TaAu5 (space group C2/m, #12), (110) face, 8.3 Å slab | PBEsol | DOS near EF (about ±0.2 eV): 0.539 states/eV per atom
La5P4As, (001) slab, approximately 11 Å thick, {110} in cubic notation, with neodymium replacing the outermost lanthanum | PBEsol (remark: doubtful) | DOS near EF (about ±0.2 eV): 1.323 states/eV per atom
CrIr3 (space group Pmmn, #59) | HSE06 | DOS near EF (about ±0.2 eV): 0.692 states/eV per atom
Au3Ag4 (space group Immm, #71), (010) face, 8.2 Å slab | HSE12s | DOS near EF (about ±0.2 eV): 0.251 states/eV per atom
WCo2Al (space group P4/mmm, #123), (110) face, 5.7 Å slab | LDA | DOS near EF (about ±0.2 eV): 0.925 states/eV per atom
V3W5 (space group P4/mmm), (110) surface, 8.7 Å film | r2SCAN (remark: doubtful) | DOS near EF (about ±0.2 eV): 0.651 states/eV per atom
Hf2CuIn (space group I4/mmm, #139) | HSE06 | DOS near EF (about ±0.2 eV): 0.458 states/eV per atom
Ba5CaMg4 (space group P4/mmm, #123), (101) face, 4.2 Å slab | N12 | DOS near EF (about ±0.2 eV): 1.969 states/eV per atom
Cu2ZnSnSeTe3 (space group Cm, #8) | GAM | DOS near EF (about ±0.2 eV): 0.065 states/eV per atom
SrMgZn2Si2 (space group P-3m1), (11-20) surface, 6.3 Å film | WC | DOS near EF (about ±0.2 eV): 0.537 states/eV per atom
CrP2, (100) film, about 7 Å thick | MS0 | DOS near EF (about ±0.2 eV): 0.319 states/eV per atom
CrRh2Co (space group I4/mmm, #139), (100) face, 5.6 Å slab | HSE06 | DOS near EF (about ±0.2 eV): 0.560 states/eV per atom | spin polarisation near the Fermi level: 33.00 % | largest single-site spin moment (m_max): 3.717 μB
BaIrRhCu (space group R3m, #160), (11-20) face, 8.7 Å slab | LDA | DOS near EF (about ±0.2 eV): 1.064 states/eV per atom | largest single-site spin moment (m_max): 0.001 μB
Ag5Al, (11-20) film, about 9 Å thick ({110} on the underlying cubic axes), with Pd for the outermost Ag | r2SCAN | DOS near EF (about ±0.2 eV): 0.359 states/eV per atom
Mg8Bi (space group I4/mmm) | r2SCAN+SOC | DOS near EF (about ±0.2 eV): 0.388 states/eV per atom
Mo2Al (space group P-3m1, #164) | LDA | DOS near EF (about ±0.2 eV): 0.520 states/eV per atom | average electron speed at the Fermi level: 5.807 10⁵ m/s